First-principles data

orthorhombic W2Mo2RuRhCo10 in Imm2, no. 44 | vdW-DF2 (remark: doubtful: it includes the strain energy of another functional's geometry) | alloy formation enthalpy from the Amm2 parent compounds WMoRhCo5 and WMoRuCo5 0.574 meV per atom